AuBiPF in P3m1, no. 156 by PBEsol+D3(BJ) → density of states N(E) averaged over approximately E_F ± 0.2 eV 0.505 states/eV per atom, average band velocity magnitude at E_F 5.347 10⁵ m/s
alpha′-CoFe, biaxially strained by -3.6% in the (001) plane by DFT-PBEsol → density of states N(E) averaged over approximately E_F ± 0.2 eV 0.824 states/eV per atom, average band velocity magnitude at E_F 3.469 10⁵ m/s, spin polarization near E_F -65.46 %, largest atomic spin magnetic moment 2.621 μ_B, direction-averaged in-plane stress σ_ip (positive for tension) -7.553 GPa [experiment: unstrained Fe0.5Co0.5 (B2, Pm-3m): ordered moment = 3 μB (for Fe, ordered alloy, approximate value, polarised neutron diffraction)]
Ga4P2AsSb in R3m, no. 160 by DFT-PBEsol (remark: doubtful: the cell is unstable against strain in DFT) → single-crystal elastic constant C11 74.37 GPa, single-crystal elastic constant C12 94.97 GPa, single-crystal elastic constant C13 33.99 GPa, single-crystal elastic constant C33 142.4 GPa, single-crystal elastic constant C44 35.72 GPa
V3Sn2O9 in Cc by DFT (r2SCAN) → net magnetic moment μ 0.07 μB per atom
NbW4MoC6 in P-6m2, no. 187, biaxially strained by -3% in the (0001) plane by DFT-PBEsol → volume per atom 9.9 Å^3/atom
Fe3Co3Si2 in R3m, no. 160 by WC → density of states N(E) averaged over approximately E_F ± 0.2 eV 0.549 states/eV per atom, spin polarization near E_F -18.38 %, largest atomic spin magnetic moment 2.620 μ_B
SrAl2PbO6 in P4/mmm by revTPSS → volume per atom 10.8 Å^3/atom
GaAlNP in Pmm2, -1% uniaxial strain along [100] by TPSS (remark: doubtful: it includes the strain energy of another functional's geometry) → strain energy 0.392 meV atom⁻¹